Simulation summary

formula & symmetry & case & functional & remark & result \\
\hline
Ba₂NaRuO₆ & Fm3̄m & - & SevenNet-0 (machine-learned potential) & - & longitudinal speed of sound in a polycrystal 4.686 km/s; transverse speed of sound in a polycrystal 2.501 km/s; elastic Debye temperature 340.3 K \\
InGaAl₄As₆ & C222 & +2.4% (001) biaxial strain & GGA-PBEsol & - & calculated smallest direct gap 0.858 eV \\
MoSeTe & P6₃mc & -1% (0001) biaxial strain & PBE+D3(BJ) & - & strain normal to the (0001) plane 0.428 % \\
WMo₂ & P3̄m1 & - & PET-OMat-S (machine-learned potential) & without LO-TO splitting & highest zone-center phonon 233 cm⁻¹ \\
MgZnF4 & Cmmm & - & GGA-PBE & - & formation energy -2.92 eV per atom \\
BaSrNiO₃ & C2/c & - & PBE+U & - & formation energy -2.33 eV per atom \\
LaOs3Si2 & P6/mmm & +2% uniaxial strain along [11-20] & PET-OMat-S (machine-learned potential) & - & energy relative to the unstrained cell 3.558 meV/atom; uniaxial stress, positive in tension 3.357 GPa \\
Fe₂CO & R3̄m & - & LDA & - & magnetic moment 0.91 μB per atom \\
Ni₅Zn₂Al₃ & P4/mmm & -1% (100) biaxial strain & GGA-PBE & - & lattice constant c 14.62 Å; density 6.951 g/cm³; mean distance to the nearest neighbour 2.491 Å; shortest distance from Zn to its first shell of neighbours 2.506 Å; longest distance from Zn to its first shell of neighbours 2.936 Å; strain normal to the (100) plane 1.653 % \\
ordered W₀.₂₅Mo₀.₇₅S₂ & Pmm2 & - & r2SCAN+D3(BJ) & doubtful & electron effective mass 0.70 electron masses \\
SnSi3Ge4 & Cm & - & CHGNet 0.3.0 (machine-learned potential) & - & volume 23.8 Å³ per atom \\
ordered BaHf₀.₅Zr₀.₅O₃ & P4/mmm & - & SevenNet-l3i5 (machine-learned potential) & - & volume 15.1 Å³ per atom \\
ordered Hf₀.₂₅Zr₀.₇₅O₂ & Amm2 & - & GGA-PBEsol & - & electron effective mass 0.81 electron masses \\
Mg₅ZnO₆ & Cmmm & - & PBE+D4 & - & hole mass (harmonic mean over directions) 0.842 m_e \\
Ag & - & - & SCAN & doubtful & density of states within about 0.2 eV of the Fermi level 0.256 states/eV per atom; mean Fermi velocity 14.71 10⁵ m/s; energy relative to the P63/mmc structure 2.84 meV/atom \\
HgZnSeTe & R3m & on the lattice of CdZnSeTe & GGA-PBE & - & mean distance to the nearest neighbour 2.635 Å; mean distance from the Hg site to its 4 nearest neighbours 2.768 Å \\
WS₂ & P6₃/mmc & -1.5% (0001) biaxial strain & PBE+D3(BJ) & - & energy relative to the unstrained cell 7.877 meV/atom; mean in-plane stress, positive in tension -4.820 GPa \\
ordered Zn₀.₅Hg₀.₅I₂ & P4̄m2 & +1.2% (001) biaxial strain & PET-OMat-S+D3(BJ) (machine-learned potential) & without LO-TO splitting & highest zone-center phonon 191 cm⁻¹ \\
ordered Mg₀.₅Zn₀.₅O & R3̄m & - & AM05 & - & volume 9.6 Å³ per atom \\
Mg₃Cd₂ZnSe₆ & P1 & Cm-ordered, unlike-pair fraction 50% & HSE06@PBE & - & calculated band gap 2.44 eV \\
ScGaO₃ & C2/m & - & GGA-PBE & - & electron effective mass 0.61 electron masses \\
W₄VN₅ & I4/m & at 4.5 gigapascals & r²SCAN & doubtful & magnetic moment 0.24 μB per atom \\
ordered AlP₀.₄As₀.₆ & R3m & +1% (0001) biaxial strain & GGA-PBE & - & electron effective mass 0.34 electron masses \\
SrAl6ZrO12 & C2 & -3% biaxial strain in the (100) plane, other dimensions held & HSE06@PBE & - & calculated smallest direct gap 5.877 eV \\